LaRu2Ge2 (I4/mmm) was studied in r2SCAN, where its Ru NQCC (absolute value) equals 43.5 MHz, its position of the highest-frequency peak in the ruthenium NQR spectrum equals 13.1 MHz, its germanium electric field gradient (Vzz) equals 8.23 ×10²¹ V/m², its EFG asymmetry parameter η at the Ge site equals 0.00, its Ge NQCC (absolute value) equals 39.0 MHz and its position of the highest-frequency peak in the germanium NQR spectrum equals 6.50 MHz. Y2TaNbGe2 (P-4m2) was studied in r2SCAN, where its Ge NQCC (absolute value) equals 1.40 MHz and its position of the highest-frequency peak in the germanium NQR spectrum equals 0.230 MHz. CsBa2YBr8 (P2/m) was studied in r2SCAN+rVV10, where its Ba NQCC (absolute value) equals 40.1 MHz, its position of the highest-frequency peak in the barium NQR spectrum equals 20.6 MHz, its yttrium electric field gradient (Vzz) equals 4.84 ×10²¹ V/m² and its EFG asymmetry parameter η at the Y site equals 0.45. InGeF5 (Immm) was studied in r2SCAN, where its Ge NQCC (absolute value) equals 42.9 MHz and its position of the highest-frequency peak in the germanium NQR spectrum equals 6.99 MHz. KZnInF6 (P-31c) was studied in r2SCAN, where its Zn NQCC (absolute value) equals 2.67 MHz, its position of the highest-frequency peak in the zinc NQR spectrum equals 0.800 MHz, its indium electric field gradient (Vzz) equals 4.06 ×10²¹ V/m², its EFG asymmetry parameter η at the In site equals 0.00, its In NQCC (absolute value) equals 75.8 MHz and its position of the highest-frequency peak in the indium NQR spectrum equals 12.6 MHz. Within r2SCAN, Ru4AlSi3 (I4/mmm) is found to have an Al NQCC (absolute value) of 0.460 MHz and a position of the highest-frequency peak in the aluminum NQR spectrum of 0.138 MHz. Within r2SCAN, Y2CoSb (P2_1/m) is found to have a Sb NQCC (absolute value) of 26.3 MHz and a position of the highest-frequency peak in the antimony NQR spectrum of 7.79 MHz. Within r2SCAN, TiRhCuZn (I-4m2) is found to have a Zn NQCC (absolute value) of 0.483 MHz and a position of the highest-frequency peak in the zinc NQR spectrum of 0.145 MHz. Within r2SCAN, Y3Pd2Ga3Ge (P-62m) is found to have a Ge NQCC (absolute value) of 19.2 MHz and a position of the highest-frequency peak in the germanium NQR spectrum of 3.21 MHz. SrCaAgAu (Amm2) was studied in r2SCAN, where its Ca NQCC (absolute value) equals 0.988 MHz, its position of the highest-frequency peak in the calcium NQR spectrum equals 0.211 MHz, its silver electric field gradient (Vzz) equals 7.70 ×10²¹ V/m² and its EFG asymmetry parameter η at the Ag site equals 0.02. Within r2SCAN+rVV10, TiTaS4 (C2/m) is found to have a Ta NQCC (absolute value) of 1040 MHz and a position of the highest-frequency peak in the tantalum NQR spectrum of 220 MHz. VGaAl (Cmmm) was studied in r2SCAN, where its Ga NQCC (absolute value) equals 27.6 MHz, its position of the highest-frequency peak in the gallium NQR spectrum equals 15.0 MHz, its aluminum electric field gradient (Vzz) equals -1.96 ×10²¹ V/m², its EFG asymmetry parameter η at the Al site equals 0.75, its Al NQCC (absolute value) equals 6.96 MHz and its position of the highest-frequency peak in the aluminum NQR spectrum equals 1.92 MHz. Within r2SCAN+U+rVV10, Tl2PbCrCl6 (P-1) is found to have a Cr NQCC (absolute value) of 25.1 MHz and a position of the highest-frequency peak in the chromium NQR spectrum of 12.6 MHz. K2TiW3O12 (R-3m) was studied in r2SCAN, where its Ti NQCC (absolute value) equals 3.89 MHz, its position of the highest-frequency peak in the titanium NQR spectrum equals 0.834 MHz, its tungsten electric field gradient (Vzz) equals -27.6 ×10²¹ V/m² and its EFG asymmetry parameter η at the W site equals 0.34. Within r2SCAN, HfTi3Bi (C2/m) is found to have a Bi NQCC (absolute value) of 89.9 MHz and a position of the highest-frequency peak in the bismuth NQR spectrum of 14.2 MHz. Within r2SCAN, La2ScAl2 (P4/mbm) is found to have a Sc NQCC (absolute value) of 21.6 MHz, a position of the highest-frequency peak in the scandium NQR spectrum of 4.63 MHz, an aluminum electric field gradient (Vzz) of -0.46 ×10²¹ V/m², an EFG asymmetry parameter η at the Al site of 0.59, an Al NQCC (absolute value) of 1.63 MHz and a position of the highest-frequency peak in the aluminum NQR spectrum of 0.460 MHz.